We ran r2SCAN+rVV10 on orthorhombic Rb₂HfSeS₂ (Cmcm) and found that its modulus of the sulfur nuclear quadrupole coupling e²Qq/h is 0.372 MHz and its highest S NQR frequency is 0.194 MHz.
We ran r2SCAN+rVV10 on orthorhombic Fr₂Li₂HfTe₄ (C222) and found that its conduction-band density-of-states effective mass is 1.2 m_0, its conduction band effective density of states N_c at 300 K is 3.4e+19 cm⁻³, its energy distance from the lowest conduction band to the next is 0.23 eV, its hole effective mass is 0.82 m_0, its density of states effective mass of holes is 0.80 m_0 and its effective density of states for holes at T = 300 K is 1.8e+19 cm⁻³.